DFT results

Q: What does r2SCAN give for AuCuTa2 [P4mm, #99]?
A: The absorption cross section per unit volume of a small sphere in water from 400 to 700 nm is 14 μm²/μm³ and the absorption cross section per unit volume of a small sphere in water from 700 to 1350 nm is 5.2 μm²/μm³.

Q: What does r2SCAN give for SnPt2Y6 [Immm, #71]?
A: The absorption cross section per unit volume of a small sphere in water from 400 to 700 nm is 21 μm²/μm³ and the absorption cross section per unit volume of a small sphere in water from 700 to 1350 nm is 6.0 μm²/μm³.